Simulation summary

crystal & symmetry & case & theory & remark & result \\
\hline
Zr(CH3)2Cp2 adsorbed on Si-terminated ZrSi2(021) (axes c < a < b) & - & - & r2SCAN+rVV10//rev-vdW-DF2 & the same calculation in rev-vdW-DF2 missed its lab check on binding energies & ΔG$_{ads}$ (harmonic approximation, 200 °C, 10 Pa) 0.06 eV; ΔG$_{ads}$ (harmonic approximation, 300 °C, 10 Pa) 0.35 eV; ΔG$_{ads}$ (harmonic approximation, 400 °C, 10 Pa) 0.64 eV \\
molecular N$_2$ at an interstitial site in a-In-Zn-O (In:Zn atomic ratio 1:5) & - & charge 0, as an N2 molecule, with N bonded to no metal, and N bonded to Zn at 2.23 Å & r2SCAN & a learned potential made the glass & bond distance R_N–N 1.096 Å; highest harmonic vibrational frequency of the defect atoms (host fixed) 2353 1/cm; average Bader charge of those N atoms -0.05 e \\
H interstitial close to the Si(001)/SiO$_2$ interface & - & 0.5 Å into the Si from interface 1, bonded to 2 Si at charge +1, bonded to 1 Si at charge -1 & TASK & one site in one model; its depth differs with its charge; the same calculation in HSE06 missed its lab check & energy of the +1/0 charge transition level above the valence-band maximum of silicon 0.64 eV; energy of the 0/-1 charge transition level above the valence-band maximum of silicon 0.68 eV \\
COOH(a) → CO$_2$(a) + H(a) on RuAl(110)-Al/Ru & - & - & optB88-vdW//rev-vdW-DF2 & not checked against measurements & energy change of the surface reaction, each species adsorbed on its own -0.29 eV \\
cobalt (0001) surface, bare before adsorption, with 4.8 × 10¹⁴ Cl atoms/cm² adsorbed & - & 0.63 nm² cell & r2SCAN+rVV10 & from a provisional projection & mean Cl-Co ICOHP (added Cl bonded to 3 Co, in an hcp hollow) -1.53 eV; mean Cl-Co bond order ICOBI (added Cl bonded to 3 Co, in an hcp hollow) 0.22 \\
(NH$_2$ + H)/AlN(10$\bar{1}$0) at a coverage of one NH$_2$ on each surface Al and one H on each surface N & - & reaction N-AlMeCl* + NH2 → N-AlCl(NH2)* + Me (ligand's substitution by a radical; following N-H* + AlMe2Cl → N-AlMeCl* + CH4; the grafted Al is bonded to one N and one NH2 of the surface), 0.93 nm² cell & HSE06-D3(BJ)//r2SCAN+rVV10 & not checked against measurements & E(TS) − E(adsorbed reactants) 0.97 eV; transition state energy E$_{TS}$ referenced to the non-interacting reactants 0.77 eV; E(TS) − E(adsorbed products) 2.09 eV \\
bilayer of GaSe-type GaInS2 (S-Ga-In-S from the bottom) in AbbA CbbC stacking & - & sites lettered from the bottom, anions in capitals & optB86b-vdW & not checked against measurements & E − E(AbbA BaaB) -1.21 meV per unit cell; perpendicular distance between facing atomic planes of neighbouring layers 3.006 Å; ΔV (top vacuum − bottom vacuum) -680.0 mV; interlayer C-mode frequency (rigid-layer approximation) 15.8 1/cm; rigid-layer breathing mode frequency 26.9 1/cm \\
non-crystalline GeSe$_2$ & - & reaction Ge-Se + HF → Ge-F + H-Se of one molecule with one Ge-Se bond, at one 2.41 Å bond picked as typical, with the attacked Ge bonded to 4 Se, and the leaving Se to 2 Ge at an angle of 103° to the bond & PBE0-D3(BJ) on r2SCAN+rVV10 geometries & a learned potential made the glass; a higher saddle may lie on the way & theoretical HOMO–LUMO gap of the transition-state cell at Γ 2.49 eV \\
Ir in place of one Al atom 5.5 Å below the Al-terminated γ-TiAl(110) surface & - & indices of the four-atom cell & r2SCAN+rVV10 on rescaled rev-vdW-DF2 geometries & the same calculation in rev-vdW-DF2 missed its lab check on pure metals; the slab may have a lower magnetic state & formation energy of substitutional Ir on the Al site (referenced to the elemental solids) -1.02 eV \\
a-Si$_3$N$_4$ with 4.3 NH$_2$/nm² and 4.3 NH/nm² & - & etch step (*N)3SiF + HF(g) + HF(g) → (*N)2SiF2 + *NH + HF(g) (HF breaking the Si-N back bond, with a second HF as the proton's relay), at the Si that starts bonded to F at 1.61, N at 1.74, N at 1.74 and N at 1.75 Å, whose 1.74 Å bond breaks, 1.16 nm² cell & r2SCAN+rVV10 & a proton is already shared or passed in the adsorbed state; one patch of a glass that a learned potential made; one site of one small amorphous model; the surface is metastable, as it has a lower form & zero-point energy correction to the barrier relative to the adsorbed reactant 0.04 eV; zero-point energy correction to the co-adsorption energy of the two reactant molecules 0.14 eV \\
hexagonal lanthanum(III) oxide & P$\bar{3}$m1 & $\mathrm{Ge_{La}}$ center, net spin 1 μB at charge 0 and 0 μB at charge -1, in a metastable form at charge 0 & r2SCAN & one charge is never the lowest (negative U); such values missed their lab check & photoluminescence linewidth at 0 K for recombination of a conduction-band electron with the defect in charge state 0 0.52 eV \\
trimolybdenum silicide (Mo$_3$Si) & Pm$\bar{3}$n & vacancy-mediated migration of Nb, on Mo's site, paired with a vacancy of Mo & r2SCAN & - & q$_{Bader}$(Nb) at the transition state 0.81 e; m_Nb at the TS 0 Bohr magnetons; relaxation volume ΔV$_{rel}$ at the transition state 0.2 Å³; shortest Nb–Mo separation in the transition-state geometry 2.46 Å; shortest Nb–Si separation in the transition-state geometry 2.73 Å \\